Calculations on the N_Al defect in w-aluminium nitride (charge +1, spin 1/2, about Cs symmetry, nucleus: Al with 4 N at 1.86 to 2.09 Å, 3.09 Å from the atom with the most spin, mean of 2 alike) with DD-PBE0 on HSE06 geometries yield a ²⁷Al quadrupolar coupling constant of 10.9 MHz and a spin density integrated over the atom's Voronoi cell of 0.005 electrons.
Calculations on monoclinic (P21/c) Hf0.5Zr0.5O2 with Nd on 18.8% of the cation sites and compensating vacancies on 4.69% of the O sites (stress-free, one quasi-random Hf13Zr13Nd6O61 cell) with LDA (remark: not checked against measurements; a more distorted form of the stress-free monoclinic phase is lower) yield a ⟨ε∞⟩ of 4.97.